{"formula": "the reaction Hf(CpH)Cl* → Hf(CpH)* + Cl* on Hf/N-terminated HfN(100)", "xc": "rev-vdW-DF2", "TS Hf···Cl distance (bond cleavage) [Å]": 3.66, "ν_imag of the transition state (magnitude, slab frozen) [cm⁻¹]": 51, "net adsorbate charge at the transition state from Bader analysis [e]": -0.65, "zero-point vibrational energy correction to the forward reaction barrier [eV]": -0.01}